DFT results

Crystal & Space group & Theory & Result \\
\hline
LuNiO3 & Imma & r2SCAN+U & average Bader volume of Lu 11.8 Å^3; average Bader volume of Ni 7.2 Å^3; average Bader volume of O 11.0 Å^3 \\
AlMgBa & I4/mmm & r2SCAN & average Bader volume of Ba 34.7 Å^3; average Bader volume of Mg 11.6 Å^3; average Bader volume of Al 49.8 Å^3 \\
Mg$_{4}$ScY & Immm & r2SCAN & average Bader volume of Y 25.1 Å^3; average Bader volume of Sc 23.9 Å^3; average Bader volume of Mg 19.8 Å^3 \\
Mn$_{9}$Te$_{8}$ & P1 & r2SCAN+rVV10 & average Bader volume of Mn 14.3 Å^3; average Bader volume of Te 36.3 Å^3 \\
C17H14O4 & P-1 & r2SCAN+rVV10 & average Bader volume of C 9.6 Å^3; average Bader volume of H 5.9 Å^3; average Bader volume of O 14.8 Å^3 \\
Ga$_{9}$Pd$_{2}$Ho$_{3}$ & Immm & r2SCAN & average Bader volume of Ho 16.5 Å^3; average Bader volume of Pd 19.6 Å^3; average Bader volume of Ga 17.7 Å^3 \\
Ga$_{3}$PtZr$_{4}$ & Pmm2 & r2SCAN & average Bader volume of Zr 15.7 Å^3; average Bader volume of Pt 26.9 Å^3; average Bader volume of Ga 21.6 Å^3 \\
In$_{2}$AgBa & Cmcm & r2SCAN & average Bader volume of Ba 30.2 Å^3; average Bader volume of Ag 25.0 Å^3; average Bader volume of In 31.1 Å^3 \\
Rb$_{4}$GeSiTe$_{6}$ & P1 & r2SCAN+rVV10 & average Bader volume of Rb 30.8 Å^3; average Bader volume of Ge 20.7 Å^3; average Bader volume of Si 16.4 Å^3; average Bader volume of Te 53.8 Å^3 \\
Ag$_{3}$Br$_{3}$F & Cmcm & r2SCAN+rVV10 & average Bader volume of Ag 18.6 Å^3; average Bader volume of Br 29.0 Å^3; average Bader volume of F 15.3 Å^3 \\
InPt$_{4}$Pr & F$\bar{4}$3m & r2SCAN & average Bader volume of Pr 17.9 Å^3; average Bader volume of Pt 19.2 Å^3; average Bader volume of In 18.2 Å^3 \\
Pt5TlP & P4/mmm & r2SCAN & average Bader volume of Pt 17.3 Å^3; average Bader volume of Tl 15.7 Å^3; average Bader volume of P 10.7 Å^3 \\